DFT results

Calculations on an O atom (neighbours In at 2.05 Å (which has 4 O), In at 2.20 Å (6 O), In at 2.45 Å (6 O), In at 2.49 Å (6 O); 2.19 Å from the defect) at an O vacancy (charge +2; the missing O was bonded to 2 In and 2 Zn; nearest metals In at 2.2 Å, Zn at 2.2 Å, In at 2.3 Å, Zn at 2.8 Å and Zn at 3.4 Å) in amorphous In-Zn oxide (In:Zn = 1:2) with r2SCAN with half a core hole (remark: such values missed their lab check; a learned potential made the glass) yield a change in oxygen K-edge X-ray absorption onset energy from that of the same atom without the defect of -0.84 eV and a ΔE_centroid (O K-edge XAS, relative to the same atom without the defect) of -0.54 eV.

With rev-vdW-DF2, we obtain for an ordered monolayer of the aminosilane C10H17NSi (O-H* + R-SiMe2(NMe2) → O-SiMe2R* + HNMe2, R = phenyl) on hydroxylated alpha-Al₂O₃(1-102), 4.1 terminal OH nm⁻² and 4.1 bridging OH nm⁻² (2.05 molecules/nm², 1 per cell) (remark: this kind of calculation missed its lab check) an adlayer thickness from the outermost atom of the uncoated surface to that of the adsorbates, disregarding hydrogen of 3.4 Å.

With r2SCAN+rVV10, we obtain for the reaction O-H* + O-BCl2* → (O)2BCl* + HCl (later ligand exchange; following O-H* + BCl3 → O-BCl2* + HCl; the grafted B is bonded to two O of the surface) on hydroxylated m-HfO₂(001) (7.6 bridging OH nm⁻²) (1.06 nm² surface cell) (remark: this method missed its lab check on barriers; a lower path may exist; the initial surface has a lower form; the products lie above the transition state; the saddle covers only part of the step) an activation energy E_a of 0.41 eV.

Calculations on an interstitial H2 molecule in amorphous In-Ga oxide (In:Ga = 1:2) with HSE06 (relaxed in HSE06) (remark: a learned potential made the glass; not checked against measurements) yield a standard deviation across sites next to voids of the minimum single-jump diffusion barrier of H₂ (q = 0) of 0.48 eV.